r²SCAN with the gap of HSE06, with independent particles predicts that CN2Zn [P4_2/mmc, tetragonal] has a maximum principal index of refraction at λ = 1310 nm of 1.76.
r²SCAN with the gap of HSE06, with independent particles gives alpha-Cl2Zn a maximum principal index of refraction at λ = 1310 nm of 1.76.